Fe₃Al₂Si₃ (P-1), tungsten-for-iron substitution (8-fold site), site fraction 1/12 by r²SCAN+rVV10 (remark: doubtful: the moment doesn't fit the electron count, so bands are partly filled on this k-mesh) → total spin magnetic moment of the cell 1.859 μB, maximum atom-resolved spin moment 1.130 μB
Sn4Ge5Si7 (P3m1), neutral Si vacancy (site 2 of 7), 48-atom cell by DFT-HSE06 (remark: doubtful) → total spin magnetic moment of the cell 0.000 μB
K₂TeSe₃ (P2₁/c), arsenic-for-selenium substitution (site 3 of 3), site fraction 1/12 by DFT-PBEsol (remark: doubtful) → total spin magnetic moment of the cell 0.500 μB, maximum atom-resolved spin moment 0.117 μB
W2MoS5Te (P3m1), neutral Mo vacancy, 36-atom cell by r²SCAN+rVV10 (remark: doubtful: the moment doesn't fit the electron count, so bands are partly filled on this k-mesh) → total spin magnetic moment of the cell 2.75 μB, maximum atom-resolved spin moment 0.236 μB
KNaTa2O6 (Amm2), Sn substituting for Ta, 1 in 6 by r²SCAN+D3(BJ)-ATM (remark: doubtful) → total spin magnetic moment of the cell 0.405 μB, maximum atom-resolved spin moment 0.038 μB
HfSHBr, indium-for-hafnium substitution in a sheet, site fraction 1/9 by DFT-HSE06 (remark: doubtful) → total spin magnetic moment of the cell 0.500 μB, maximum atom-resolved spin moment 0.037 μB
Ca2Mn2O2SSe (P1), Cu substituting for Mn (9-fold site), 1 in 8 by r²SCAN+rVV10 → total spin magnetic moment of the cell 4 μB, maximum atom-resolved spin moment 3.984 μB
In₂Al₃P₅ (Cm), neutral vacant phosphorus site (site 3 of 5), 30-atom supercell by PBEsol+D3 (remark: doubtful) → total spin magnetic moment of the cell 0.216 μB, maximum atom-resolved spin moment 0.043 μB
copper(II) tantalate (Immm), silver-for-copper substitution (site 2 of 2), site fraction 1/4 by TASK → total spin magnetic moment of the cell 2 μB, maximum atom-resolved spin moment 0.651 μB
ZrSn₂O₆ (P-31m), neutral vacant tin site, 27-atom supercell by TASK → total spin magnetic moment of the cell 4 μB, maximum atom-resolved spin moment 0.476 μB
Ba3TiFe2O9 (P-3m1), Zn substituting for Fe (site 3 of 3), 1 in 4 by DFT-PBEsol → total spin magnetic moment of the cell 8.001 μB, maximum atom-resolved spin moment 2.196 μB
NaLi₂LaBi₂ (C2/m), neutral vacant bismuth site, 24-atom supercell by DFT-r2SCAN → total spin magnetic moment of the cell 0.989 μB, maximum atom-resolved spin moment 0.135 μB
Sn₂GeSiO₈ (Imm2), neutral interstitial fluorine, 36-atom supercell by DFT-PBEsol → total spin magnetic moment of the cell 1 μB, maximum atom-resolved spin moment 0.479 μB
tetragonal lanthanum orthovanadate, sodium-for-lanthanum substitution, site fraction 1/6 by DFT-PBEsol → total spin magnetic moment of the cell 2 μB, maximum atom-resolved spin moment 0.124 μB
Rb2CdCl2Br2 (I4/mmm), neutral Cu interstitial, 35-atom cell by N12 (remark: doubtful) → total spin magnetic moment of the cell 0.001 μB, maximum atom-resolved spin moment 0.000 μB
Sr₂CoNbO₆ (Fm-3m), lanthanum-for-strontium substitution, site fraction 1/8 by WC (remark: doubtful: the cells may be in different spin or electronic states, so their differences needn't come from the stated change) → total spin magnetic moment of the cell 13 μB
CdSnSiO₅ (C2/c), neutral vacant silicon site, 48-atom supercell by DFT-PBEsol → total spin magnetic moment of the cell 2 μB, maximum atom-resolved spin moment 0.389 μB
Ra₂VNbO₆ (I4/mmm), gadolinium-for-radium substitution, site fraction 1/6 by DFT-HSE06 (remark: not the ground state) → total spin magnetic moment of the cell 13.56 μB, maximum atom-resolved spin moment 7.007 μB
CsO₃Br (R3m), sulfur-for-bromine substitution, site fraction 1/9 by DFT (LDA) → total spin magnetic moment of the cell 1 μB, maximum atom-resolved spin moment 0.439 μB
GdTaO4 (P2/c), Re substituting for Ta, 1 in 4 by DFT-PBEsol → total spin magnetic moment of the cell 30 μB, maximum atom-resolved spin moment 6.889 μB
RbCaVCl6 (P312), neutral V interstitial, 27-atom cell by DFT-PBEsol → total spin magnetic moment of the cell 11 μB, maximum atom-resolved spin moment 2.541 μB
MgCr₂Te₄ (Fd-3m), neutral interstitial copper, 28-atom supercell by r²SCAN+rVV10 → total spin magnetic moment of the cell 25 μB, maximum atom-resolved spin moment 3.412 μB
CaTl₂Br₄ (P-1), neutral vacant bromine site (2-fold site), 35-atom supercell by DFT-r2SCAN → total spin magnetic moment of the cell 1.001 μB, maximum atom-resolved spin moment 0.098 μB
Mo₇Ni (Im-3m), cobalt-for-nickel substitution, site fraction 1/4 by DFT-r2SCAN (remark: doubtful) → total spin magnetic moment of the cell 2.5 μB
cubic Laves phase CePt₂, lanthanum-for-cerium substitution, dopant: La, 25% by DFT-PBEsol → total spin magnetic moment of the cell 1.796 μB, maximum atom-resolved spin moment 0.542 μB
ε-indium(II) selenide, aluminum-for-selenium substitution (site 1 of 2), site fraction 1/16 by optB86b-vdW (remark: doubtful: the moment doesn't fit the electron count, so bands are partly filled on this k-mesh) → total spin magnetic moment of the cell 0.659 μB, maximum atom-resolved spin moment 0.054 μB
Li₆CuB₄O₁₀ (P1), neutral vacant lithium site (site 6 of 6), 42-atom supercell by DFT-r2SCAN → total spin magnetic moment of the cell 1 μB, maximum atom-resolved spin moment 0.673 μB
2H-tungsten disulphide, ruthenium-for-tungsten substitution, site fraction 1/8 by rev-vdW-DF2 (remark: doubtful: the moment doesn't fit the electron count, so bands are partly filled on this k-mesh) → total spin magnetic moment of the cell 0.906 μB, maximum atom-resolved spin moment 0.385 μB
YFe₂O₄ (C2/m), neutral vacant oxygen site (next to 1 Fe), 28-atom supercell by r²SCAN+rVV10 (remark: doubtful: a label or description may not fit the structure that was computed) → total spin magnetic moment of the cell 0.000 μB, maximum atom-resolved spin moment 3.716 μB
Mg₂CuTeO₆ (P1), neutral vacant magnesium site (5-fold site), 30-atom supercell by DFT-PBEsol (remark: doubtful: the moment doesn't fit the electron count, so bands are partly filled on this k-mesh) → total spin magnetic moment of the cell 2.088 μB, maximum atom-resolved spin moment 0.743 μB
iron trifluoride (I4₁/amd), ruthenium-for-iron substitution, site fraction 1/8 by r²SCAN+rVV10 → total spin magnetic moment of the cell 4 μB, maximum atom-resolved spin moment 4.151 μB
CoNi₂CuAl₄ (P4mm), neutral vacant copper site, 32-atom supercell by HLE17 (remark: doubtful) → total spin magnetic moment of the cell 2.612 μB